Nb3WSe8 (Cm), compare: mixture
functional: LDA against the same mixture relaxed again
energy in LDA above the mixture of its competing phases: 8 meV per atom

ScFeSi (Pnma)
functional: r2SCAN
formation energy: -0.61 eV per atom